Calculated properties

According to LDA, Y3Sc5C2N2S4 (space group Cm) (remark: doubtful: it includes the strain energy of another functional's geometry) has an E_mix (ref. Y4CNS2 and Sc4CNS2, both P2/m) of 37.93 meV/atom.